Within DFT-LDA, NaO4ScSn (Pmc2_1) is found to have a calculated density of 5.17 g/cc. Hf5N2Zr3 (Ibam) was studied in r²SCAN, where its calculated density equals 10.68 g/cc, its decomposition energy (negative if stable) equals 117 meV atom⁻¹, its E_coh equals 6.57 eV per atom and its DOS(EF) equals 0.83 per eV per atom. Within r²SCAN+U, Mg3O16RhW4 (P-1) is found to have a bulk modulus K of 144 GPa. Within HSE, Re2Se3S (P-1) is found to have a calculated Eg of 1.76 eV. The (20-1) surface of Cd2Sn2SbAs3 (C2) was studied in r²SCAN+rVV10, where its E_surf equals 0.70 J/m^2. The (110) surface of LiCu5Nb2S8 (I-4m2) was studied in r²SCAN, where its E_surf equals 0.47 J/m^2. Within r²SCAN, Na3O12S3V (R-3) is found to have a bulk modulus K of 40 GPa. Bi12O20Ta (I23) was studied in r²SCAN+rVV10, where its atomic volume equals 16.2 Å³/atom.